S5SbTa in I4mm, tetragonal; optB88-vdW; density of states within about 0.2 eV of the Fermi level 0.440 states/eV per atom
Hg8PdV3 in P4/mmm, tetragonal; optB88-vdW (remark: doubtful: the average over energy may be far from the value at the Fermi level itself, and can even change the other way); density of states within about 0.4 eV of the Fermi level 0.716 states/eV per atom